{"formula": "BN (boron nitride)", "sg": "F-43m", "case": "C-for-B substitution (C_{B}), +1 charge state, Td symmetry", "xc": "RPBE at r2SCAN's lattice", "mean C–N distance (defect C to 4 N neighbours) [Å]": 1.508}